DFT results

crystal; symmetry; theory; remark; result
B2NiW2; Immm; r2SCAN + SOC; The undoped crystal's own electrons and holes change the coefficient by 10 μV/K or more up to 10²¹ per cm³ at 300 K, up to 10²¹ at 600 K and up to 10²¹ at 900 K, and the second set's often at heavier doping and lower temperature too. Those values hang on the overlap, and on giving electrons and holes the same relaxation time. r2SCAN can close a real gap. HSE06 gives these bands no gap; "300 K conductivity-to-relaxation-time ratio (undoped) 110 ×10¹⁸ per Ω m s; 600 K conductivity-to-relaxation-time ratio (undoped) 120 ×10¹⁸ per Ω m s; 900 K conductivity-to-relaxation-time ratio (undoped) 130 ×10¹⁸ per Ω m s"
silver(I) nitrite (AgNO2); Imm2; r2SCAN + SOC; The undoped crystal's own electrons and holes change the coefficient by 10 μV/K or more up to 10¹⁸ per cm³ at 900 K, and the second set's often at heavier doping and lower temperature too. Those values hang on the gap, and on giving electrons and holes the same relaxation time. r2SCAN usually makes a gap too narrow. HSE06 gives these bands a gap of 2.65 eV; 900 K conductivity-to-relaxation-time ratio (undoped) 0.0041 ×10¹⁸ per Ω m s